According to r2SCAN+SOC, V3Mn2Ni (space group P4/mmm) has a magnetocrystalline anisotropy coefficient of -0.50 MJ/m³ and a magnetic anisotropy energy (MAE) of -0.048 meV per magnetic atom.

According to r2SCAN+rVV10, the Mössbauer signal from 197Au nuclei in AgAu2SiTe4 (space group I-42m) has an electric quadrupole splitting at the gold nucleus of -0.21 mm/s, a gold electric field gradient (V_zz) of -1.98 ×10²¹ V/m² and an EFG asymmetry parameter η at the Au site of 0.00.

According to HSE06+SOC, free carriers (electrons) in Ba2ZrTaS6 (space group P21/c) has a Seebeck coefficient S at T = 300 K and doping concentration 1e+20 cm⁻³ of -8 μV/K.

According to r2SCAN+SOC, RhPt6Ag (space group P4/mmm) has a m_orb(Rh) for M ∥ c of -0.030 μ_B and a μ_orb of Rh (spins ∥ a) of 0.021 μ_B.

At the r2SCAN+SOC level, HfMo3Fe8 (space group P3m1) shows a magnetocrystalline anisotropy coefficient of 0.36 MJ/m³, a magnetic anisotropy energy (MAE) of 0.046 meV per magnetic atom, a magnetocrystalline anisotropy field μ₀H_A of 0.61 T, a κ (magnetic hardness) of 0.45 and a theoretical maximum energy product of 427 kJ/m³.

According to DFT (r2SCAN), Cu2MgMnS4 (space group I-42m) has a Cu root mean square displacement (1D RMSD) at 0 K of 0.052 Å, a Mg root mean square displacement (1D RMSD) at 0 K of 0.063 Å, a Mn root mean square displacement (1D RMSD) at 0 K of 0.049 Å and a S root mean square displacement (1D RMSD) at 0 K of 0.055 Å.

According to r2SCAN with HSE06 band edges, Al-site Si (Si(Al)) in Lu3AlO6 (space group Cmc21) (in the growth environment that most promotes this defect) (remark: further charges may be stable) has a defect formation energy with E_F halfway between the VBM and CBM of -0.99 eV.

At the r2SCAN+SOC level, free carriers (electrons) in GeSiSe3 (space group C2/m) (remark: The undoped crystal's own electrons and holes change the coefficient by 10 μV/K or more up to 10¹⁸ per cm³ at 900 K, and the second set's often at heavier doping and lower temperature too. Those values hang on the gap, and on giving electrons and holes the same relaxation time. r2SCAN usually makes a gap too narrow. HSE06 gives these bands a gap of 1.55 eV) shows a peak τ-scaled power factor σS²/τ at 300 K of 7.6 ×10¹⁰ W/(m K² s), a peak τ-scaled power factor σS²/τ at 600 K of 26 ×10¹⁰ W/(m K² s) and a peak τ-scaled power factor σS²/τ at 900 K of 47 ×10¹⁰ W/(m K² s).

According to r2SCAN+SOC, Ta2PtSe7 (space group C2/m) (remark: The undoped crystal's own electrons and holes change the coefficient by 10 μV/K or more up to 10²⁰ per cm³ at 300 K, up to 10²¹ at 600 K and up to 10²¹ at 900 K, and the second set's often at heavier doping and lower temperature too. Those values, of which some even have their sign reversed, hang on the overlap, and on giving electrons and holes the same relaxation time. r2SCAN can close a real gap) has a Seebeck coefficient at zero doping and 300 K with 1/τ(E) ∝ DOS(E) of -7 μV/K.

At the r2SCAN shifted to the HSE06 gap level, Li4RhIrO6 (space group C2) shows a refractive index at 589 nm of 1.72.

At the r2SCAN with HSE06 band edges level, interstitial H in NaVO2F2 (space group P21) (in the growth that favours it most) (remark: further charges may be stable) shows a defect formation energy with E_F halfway between the VBM and CBM of -0.70 eV.

According to DFT (r2SCAN), the 193Ir Mössbauer spectrum of RhIrGe2 (space group P21/m) has an electric quadrupole splitting at the iridium nucleus of 3.33 mm/s, an iridium electric field gradient (V_zz) of 21.2 ×10²¹ V/m² and an EFG asymmetry parameter η at the Ir site of 0.34.

At the HSE06+SOC level, hole-type charge carriers in Mg2PdO4 (space group Cmmm) shows a highest power factor normalised by the relaxation time at 300 K with a Seebeck coefficient of magnitude no less than 100 microvolts per K of 6.2 ×10¹⁰ W/(m K² s).

According to r2SCAN with HSE06 band edges, Ba on Na's site in NaBaP3O9 (space group P212121) (in the growth that favours it most) has a defect formation energy with E_F halfway between the VBM and CBM of 0.79 eV.

At the r2SCAN+rVV10 level, CuAu(101) on TaN(10−11) (ε-TaN structure) shows a contact angle of 39 deg.

According to DFT (r2SCAN), SmMgTl (space group P-62m) has a ΔE_hull of 0.0 meV/atom and an E_form (SOC) of -0.497 eV atom⁻¹.

According to r2SCAN+SOC, Nb2CoAl3 (space group P63/mmc) has a m_orb(Nb) for M ∥ c of 0.014 μ_B.

According to r2SCAN+SOC, hole-type charge carriers in SrAl2Sb2 (space group R-3m) (remark: The undoped crystal's own electrons and holes change the coefficient by 10 μV/K or more up to 10¹⁸ per cm³ at 300 K, up to 10¹⁹ at 600 K and up to 10¹⁹ at 900 K, and the second set's often at heavier doping and lower temperature too. Those values, of which some even have their sign reversed, hang on the gap, and on giving electrons and holes the same relaxation time. r2SCAN usually makes a gap too narrow. HSE06 gives these bands a gap of 0.29 eV) has a Seebeck coefficient S at T = 600 K and doping concentration 1e+18 cm⁻³ of -25 μV/K.

According to r2SCAN+rVV10, Sr2ScGaSe5 (space group Cmc21) has a Sr root mean square displacement (1D RMSD) at 298 K of 0.108 Å, a Sc root mean square displacement (1D RMSD) at 298 K of 0.096 Å, a Ga root mean square displacement (1D RMSD) at 298 K of 0.100 Å and a Se root mean square displacement (1D RMSD) at 298 K of 0.097 Å.

At the r2SCAN with HSE06 band edges level, Co on Ca's site in BaCa2Si3O9 (space group P-1) (site 2i at 0.27 0.22 0.49, in the growth that favours it most) shows a formation energy (charge +2, Fermi level at VBM) of -1.09 eV, a formation energy (charge +1, Fermi level at VBM) of -0.91 eV and a formation energy (charge 0, Fermi level at VBM) of 0.87 eV.

According to r2SCAN+SOC, free carriers (electrons) in SrZr4(AsO4)6 (space group R-3) has a peak τ-scaled power factor σS²/τ at 300 K of 7.0 ×10¹⁰ W/(m K² s), a peak τ-scaled power factor σS²/τ at 600 K of 8.7 ×10¹⁰ W/(m K² s) and a peak τ-scaled power factor σS²/τ at 900 K of 10 ×10¹⁰ W/(m K² s).

According to DFT (r2SCAN), Sr2GaTaO6 (space group I4/m) (300 K) has a frequency below which phonons contribute 50% of κ_L in 100 nm grains of 168 cm^-1 and a frequency below which phonons contribute 90% of κ_L in 100 nm grains of 386 cm^-1.

At the DFT (r2SCAN) level, Rh2IrAu (space group P4/mmm) shows a gold electric field gradient (V_zz) of 5.77 ×10²¹ V/m², an EFG asymmetry parameter η at the Au site of 0.00, a magnitude of the Au quadrupole coupling constant of 76.3 MHz and a frequency of the uppermost Au NQR line of 38.2 MHz.

According to HSE06+SOC, free carriers (electrons) in MgS (space group R3m) has a Seebeck coefficient S at T = 300 K and doping concentration 1e+18 cm⁻³ of -325 μV/K and a Seebeck coefficient S at T = 300 K and doping concentration 1e+19 cm⁻³ of -145 μV/K.

At the DFT (r2SCAN) level, Y5Rh4Au (space group P4/mmm) shows a gold electric field gradient (V_zz) of 2.75 ×10²¹ V/m², an EFG asymmetry parameter η at the Au site of 0.00, a magnitude of the Au quadrupole coupling constant of 36.4 MHz and a frequency of the uppermost Au NQR line of 18.2 MHz.

At the DFT (r2SCAN) level, the Mössbauer signal from 197Au nuclei in Th4Pt3Au (space group Imm2) shows an electric quadrupole splitting at the gold nucleus of 1.65 mm/s, a gold electric field gradient (V_zz) of 15.1 ×10²¹ V/m² and an EFG asymmetry parameter η at the Au site of 0.43.

According to r2SCAN with HSE06 band edges, Ta-site W (W(Ta)) in beta-Li3TaO4 (space group C2/c) has a zero-phonon line for hole capture in charge state 0 of 4.47 eV, a reorganisation energy λ for hole capture by a centre of charge 0 of 1.26 eV, a mean phonon energy of the q → q + 1 hole-capture transition with q = 0 of 80 meV, a lower bound on the Huang–Rhys factor S for hole capture in charge state 0 of 15.8, a classical activation barrier to radiationless hole capture at a centre of charge 0 of 2.06 eV and a luminescence band maximum for radiative capture of a hole by the defect with charge 0 of 3.22 eV.

At the r2SCAN+rVV10 level, P21/m NbSe3(001) on C2/c LuNbO4(010) (remark: this method failed a lab check: work of separation) shows an ideal work of separation (W_sep) of 0.26 J/m2.

According to r2SCAN+SOC, ordered Na0.5Li1.5Si3 (space group Pnma) (remark: The undoped crystal's own electrons and holes change the coefficient by 10 μV/K or more up to 10¹⁸ per cm³ at 300 K, up to 10¹⁹ at 600 K and up to 10²⁰ at 900 K, and the second set's often at heavier doping and lower temperature too. Those values hang on the gap, and on giving electrons and holes the same relaxation time. r2SCAN usually makes a gap too narrow. HSE06 gives these bands a gap of 0.47 eV) has an intrinsic S_cc(900 K) of 39 μV/K.

According to r2SCAN+rVV10, Ba7AuSb2O2 (space group I4/mmm) has a gold electric field gradient (V_zz) of 3.19 ×10²¹ V/m², an EFG asymmetry parameter η at the Au site of 0.32, a magnitude of the Au quadrupole coupling constant of 42.2 MHz and a frequency of the uppermost Au NQR line of 21.5 MHz.

According to HSE06+SOC, hole-type charge carriers in tetradymite Bi2Te2S has a Seebeck coefficient S at T = 600 K and doping concentration 1e+18 cm⁻³ of -19 μV/K.

At the r2SCAN+rVV10 with HSE06 band edges level, Sn-site Sb (Sb(Sn)) in tetragonal SnO (in the growth environment that most promotes this defect) (remark: further charges may be stable) shows a defect formation energy with E_F halfway between the VBM and CBM of 0.96 eV.